Computed values

Task: estimate the r²SCAN+rVV10 result for Rb2NaAcBr6 in P21/c.
Answer: energy of formation -2.1 eV per atom

Task: estimate the r²SCAN result for Ta6ReTc in I4/mmm.
Answer: energy of formation -0.3 eV per atom